Computed values

Crystal & Symmetry & System & Method & Remark & Result & experimental value \\
\hline
monoclinic ordered SrPbSi$_{0.25}$Ge$_{0.75}$ & Pm, No. 6 & - & PBEsol & - & average DOS within approximately ±0.4 eV of the Fermi level 0.543 states/eV per atom; E$_{mix}$ (ref. SrPbSi and SrPbGe, both Pnma) 0.008 meV/atom & - \\
2H-WTe$_{2}$ & - & - & HSE06 & - & calculated electronic band gap 1.24 eV & WTe2 (1T', 6-layer polytype): band gap = 0.06 eV (quantum spin Hall monolayer on bilayer graphene/6H-SiC, ARPES) \\
trigonal IrSn & P-3m1, No. 164 & Cd$_{Ir}$ center, on 1 of 18 sublattice sites & r2SCAN & - & average DOS within approximately ±0.4 eV of the Fermi level 0.369 states/eV per atom & - \\
monoclinic Ga$_{5}$N$_{2}$Sb$_{3}$ & Cm, No. 8 & - & r2SCAN & - & calculated electronic band gap 0.00 eV & - \\
rhombohedral ZnAl$_{4}$As$_{4}$Se & R3m, No. 160 & (11-20) facet, 6.0 Å thick layer & r2SCAN & - & electron affinity 4.82 eV & - \\
monoclinic BaHBr$_{2}$ & P2/m, No. 10 & K$_{Ba}$ center (10-fold site), on 1 of 8 sublattice sites & HSE06 & doubtful: it includes the strain energy of another functional's geometry & ΔE$_{sub}$ 5.07 eV & - \\
cubic Zr$_{4}$O & Pm-3m, No. 221 & V$_{O}^{0}$ center, supercell size: 40 atoms & HSE06 & - & average DOS within approximately ±0.4 eV of the Fermi level 0.613 states/eV per atom & - \\
cubic ScHfZn$_{2}$ & Fm-3m, No. 225 & (110) facet, 4.6 Å thick layer & PBEsol & - & surface formation energy 1.56 J/m2 & - \\
orthorhombic KGa$_{3}$ & F222, No. 22 & Pb$_{Ga}$ center (6-fold site), on 1 of 18 sublattice sites & PBEsol & - & ΔE$_{sub}$ 0.81 eV & - \\
monoclinic Mg$_{8}$YAg$_{4}$ & C2/m, No. 12 & Cd$_{Mg}$ center (12-fold site), on 1 of 16 sublattice sites & rev-vdW-DF2 & doubtful: it includes the strain energy of another functional's geometry & ΔE$_{sub}$ -0.13 eV & - \\
hexagonal ordered GaTe$_{0.5}$S$_{0.5}$ & P6$_{3}$mc, No. 186 & freestanding sheet, 1L nanosheet & r²SCAN+D3(BJ) & doubtful & E$_{vac}$ − E$_{VBM}$ 5.02 eV & - \\
tetragonal LaSc$_{2}$Ga$_{2}$ & I4/mmm, No. 139 & (100) facet, 8.8 Å thick layer & HSE06 & - & workfunction 3.04 eV & - \\
triclinic GaSe$_{2}$ & P-1, No. 2 & freestanding sheet, 4 layers thick & LDA & - & E$_{vac}$ − E$_{VBM}$ 4.80 eV & - \\
hexagonal CoPtNi$_{6}$ & P-6m2, No. 187 & V$_{Ni}^{0}$ center (site 1 of 2), supercell size: 24 atoms & PBEsol+DMFT & - & largest paramagnetic-state d-shell local moment at long times 1.589 μB; maximum equal-time d-shell moment 1.874 μB & - \\
tetragonal LiGaS$_{2}$ & I-42d, No. 122 & - & r2SCAN & - & median ħω of optical transitions 7.068 eV & - \\
tetragonal BeZn$_{3}$Se$_{4}$ & I-42m, No. 121 & (100) facet, 8.3 Å thick layer & HSEsol & - & calculated electronic band gap 1.75 eV & - \\
rhombohedral La$_{2}$FeCoO$_{6}$ & R-3, No. 148 & - & PET-OMat-S (machine-learned potential) & - & atomic volume 11.8 Å³/atom & - \\
PdCoO$_{2}$ delafossite & - & Rh$_{Pd}$ center, x_Rh = 25% & r²SCAN+SOC & - & average DOS within approximately ±0.4 eV of the Fermi level 0.314 states/eV per atom & - \\
cubic Sr$_{2}$AuSb & Fm-3m, No. 225 & (110) facet, 5.5 Å thick layer & HISS+SOC & - & E$_{vac}$ − E$_{VBM}$ 3.30 eV & - \\
monoclinic PdTa$_{2}$Te$_{6}$ & C2/m, No. 12 & - & r²SCAN+rVV10 & - & enthalpy of formation -0.39 eV/atom & - \\
Zr2Ir2CoNiAl2 & P-4m2 & Cu substituting for Ni, 1 in 4 & r2SCAN & doubtful & net magnetic moment of the simulation cell (spin only) 5.523 μB & - \\
tetragonal RbCaF$_{3}$ & P4/mbm, No. 127 & - & LDA & - & lowest optical phonon frequency at Γ (imaginary shown as negative) 49.92 cm^-1 & - \\
LaYbO$_{3}$ perovskite & - & V$_{O}^{0}$ center (4-fold site), supercell size: 40 atoms & r2SCAN & - & average DOS within approximately ±0.4 eV of the Fermi level 0.189 states/eV per atom & - \\
hexagonal Zr$_{2}$Sn & P6$_{3}$/mmc, No. 194 & (10-10) facet, 8.7 Å thick layer & PBEsol & - & workfunction 4.00 eV & - \\
Al2B2P3Sb & R3m & (11-20) surface, 9.1 Å film & HSE06 & doubtful: it includes the strain energy of another functional's geometry & surface formation energy 0.82 J/m2 & - \\
monoclinic In$_{5}$Ga$_{2}$As$_{2}$Sb$_{5}$ & Cm, No. 8 & Mg$_{In}$ center (site 3 of 5), on 1 of 15 sublattice sites & r2SCAN & - & a 7.698 Å; lattice constant b 4.443 Å; length of lattice vector c 25.79 Å; ⟨d⟩ from the doped site to its 4 NNs 2.760 Å; relative variation of the volume per atom -0.393 % & - \\
tetragonal HfRh$_{2}$Al$_{5}$ & I4/mmm, No. 139 & - & PBEsol & - & average DOS within approximately ±0.4 eV of the Fermi level 0.385 states/eV per atom & - \\
trigonal Hf$_{3}$Rh$_{2}$NiGa$_{3}$ & P31m, No. 157 & V$_{Rh}^{0}$ center, supercell size: 27 atoms & r2SCAN & - & average DOS within approximately ±0.4 eV of the Fermi level 0.497 states/eV per atom & - \\
hexagonal SrZnGa & P6$_{3}$/mmc, No. 194 & Cd$_{Zn}$ center, on 1 of 8 sublattice sites & LDA & - & average DOS within approximately ±0.4 eV of the Fermi level 0.620 states/eV per atom & - \\
TaAu & - & (101) surface slab, thickness ≈ 8 Å, indexed as {221} in the underlying cubic cell & v2-sregTM & - & workfunction 4.36 eV & - \\
Ti2ZnN & P63/mmc & C substituting for N, 1 in 8 & HSE06 & - & ΔE$_{sub}$ 1.63 eV & - \\
DyMn2Ge2 & I4/mmm & - & r2SCAN & doubtful & atomic volume 18.6 Å³/atom & - \\